First-principles data

At the HISS level, an O vacancy with added NH near the interface of SiO2 on Si0.75Ge0.25(001) strained to Si (0.3 Å into the Si0.75Ge0.25 from interface 1) (remark: one site in one model; not checked against measurements) shows a passivation reaction energy (exothermic negative), exchanging atoms with N2 and H2 gas molecules, Fermi level at mid-gap of Si0.75Ge0.25 of -2.95 eV and a passivation reaction energy (negative if exothermic) from NH3, releasing H2 (Fermi level at mid-gap of Si0.75Ge0.25) of -1.72 eV.